| compound | symmetry | system | theory | remark | result | observed |
|---|---|---|---|---|---|---|
| Au₃Cd₂(001) | C2/m, no. 12 | 4.7 Å film | DFT-PBEsol | doubtful | D(E) averaged from about 0.2 eV below to about 0.2 eV above EF 0.265 states/eV per atom | - |
| TiO₂(010) | Pnma, no. 62 | 3.8 Å film | RPBE | - | VBM depth below vacuum 7.69 eV | TiO2 (phase not stated): ionisation energy 7.3 eV |
| ThBiSe(100) | P4/nmm, no. 129 | 10.8 Å film | DFT-PBEsol | - | work function φ 3.75 eV | - |
| FeCo2Ni | P4/mmm | (110) surface, 3.5 Å film | DFT (LDA) | - | net spin moment 1.79 Bohr magnetons per atom | - |